* In7GaPAs7 (P1), neutral Ga-on-As antisite defect (Ga(As)) (site 4 of 7), 32-atom cell, from the pure elements: HSE06 (remark: doubtful: it includes the strain energy of another functional's geometry) formation energy E_f 2.3 eV
* MgAuZn2(100) slab (I-4m2), 8.1 Å film: r2SCAN specific surface energy 1.0 J/m2
* Rb2PdSe2 (Immm), neutral interstitial Se (Se(i)), 35-atom cell: r2SCAN theoretical largest energy gap near the Fermi level 1.188 eV, theoretical ε(lowest unoccupied) − ε(highest occupied) 1.188 eV
* Cs2HfCl4Br2 (C2/m): HSE06 theoretical band gap E_g 5.0 eV
* YSc2N(11-20) slab (R-3m), 6.5 Å film: HSE06 theoretical band gap E_g 0.0 eV
* MoNi5 (F-43m), Pb substituting for Mo, 1 in 4: WC (remark: doubtful: it includes the strain energy of another functional's geometry) substitution energy 1.1 eV
* Pd4Ag3Ga (I4/mmm): MACE-MPA-0 (machine-learned potential) isotropic shear modulus μ (Hill approximation) 37.03 GPa, Young's modulus (Voigt–Reuss–Hill average) 100.8 GPa, elastic constant C11 160.0 GPa, elastic constant C12 82.67 GPa, elastic constant C13 115.0 GPa, elastic constant C33 145.2 GPa
* NbS (P-3m1), F substitutional on S (F(S)), 1 in 18: TM (remark: doubtful: it includes the strain energy of another functional's geometry) substitution energy -0.4 eV
* Sn2Ge3SiN8 (Imm2): HSE12s theoretical largest energy gap near the Fermi level 2.450 eV, theoretical ε(lowest unoccupied) − ε(highest occupied) 2.450 eV
* Y5Ag (P4/mmm): HSE06 theoretical band gap E_g 0.0 eV
* Co3Ag2Al3 (C2): PBEsol+DMFT largest paramagnetic-state d-shell local moment at long times 0.918 μ_B, instantaneous d-shell moment (maximum over sites) 1.569 μ_B
* BaPd2Au(11-20) slab (R-3m), 11.6 Å film: PBEsol electronic density of states near the Fermi level (within about 0.2 eV) 0.401 states/eV per atom